compound & system & method & remark & lower bound on log10 of the ratio of uptake rates, Cu(111) to SiOCH, at 150 °C & upper limit of log10 of the uptake rate on Cu(111) over that on SiOCH at 150 °C \\
\hline
clean Cu(111) vs. methylated amorphous SiO$_2$ as a proxy for SiOCH, with Si-CH$_3$ and OH densities of 2.8 and 1.4 nm⁻² & initial uptake of bis(ethylcyclopentadienyl)ruthenium after the inhibitor butanethiol (100 Pa; a full layer wherever it stays), precursor partial pressure 10 Pa & transition-state theory on r2SCAN+rVV10 (no better than guessing on published processes) & this method missed its lab check on sticking probabilities; first steps on ideal surfaces, not a film's selectivity; one patch of a glass that a learned potential made; the limits are for a further step that takes 1 s or no time; the slab may have a lower form; this approach missed its lab check on selectivity; uptake on Cu(111) is rough; uptake on SiOCH may be too high & -20.5 & -16.6 \\